According to ωB97M-V//ωB97X-D3(BJ), gaseous NiFCl (name: chlorofluoronickel) has a Ni 3d contribution to the orbital from which the electron is removed in vertical ionisation of 74 %, a Ni 4s contribution to the orbital from which the electron is removed in vertical ionisation of 12 %, a F 2p contribution to the orbital from which the electron is removed in vertical ionisation of 7 %, a Cl 3p contribution to the orbital from which the electron is removed in vertical ionisation of 6 % and an rms radius of the hole orbital for vertical ionization of 1.0 Å.

At the ωB97M-V//ωB97X-D3(BJ) level, gaseous Ni(CO) (name: carbonylnickel) shows a Ni 3d contribution to the orbital from which the electron is removed in vertical ionisation of 73 %, a Ni 4s contribution to the orbital from which the electron is removed in vertical ionisation of 23 % and an rms radius of the hole orbital for vertical ionization of 1.1 Å.